YHfIr2 (space group P4/mmm) by HSE06 (remark: doubtful: it includes the strain energy of another functional's geometry) => ΔEf -1.02 eV per atom
Cs2CaI3Cl (space group Immm) by LDA (remark: doubtful: it includes the strain energy of another functional's geometry) => ΔEf -2.03 eV per atom